DFT results

## a shorted capacitor of polar (Pca21) Hf0.5Zr0.5O2 (001) between W(110) electrodes, 8 cation planes thick, ordered alloy, bcc W strained to fit the film, abrupt single-domain model, polarization counted from cubic fluorite, with Ru in place of the metal of the electrode's first plane at its top interface, at the bottom electrode
TASK on r2SCAN+rVV10 geometries results
remark: the same calculation in r2SCAN+rVV10 missed its lab check; an electrode reconstructed; includes any change in the interface's bonding
n-type SBH difference between polarization states (away from minus toward the electrode): -0.44 eV